Computed values

ordered CsAlSe0.5S1.5 [Pm, no. 6] by DFT (PBEsol) => incompressibility 15 GPa